crystal & space group & case & functional & result \\
\hline
Zr$_{2}$CoNi intermetallic & P2$_{1}$/m & ε$_{biax}$ = -0.5% in the (001) plane & SCAN+rVV10 & electronic density of states near the Fermi level (within about 0.2 eV) 0.815 states/eV per atom \\
LaHfAs$_{2}$ (lanthanum hafnium arsenide) & R$\bar{3}$m & - & PBEsol & electronic density of states near the Fermi level (within about 0.2 eV) 0.399 states/eV per atom; ⟨v$_{F}$⟩ 6.064 10⁵ m/s; Hill shear modulus 56.07 GPa; VRH-averaged elastic modulus E 141.7 GPa; elastic modulus C$_{11}$ 167.0 GPa; elastic modulus C$_{12}$ 49.51 GPa \\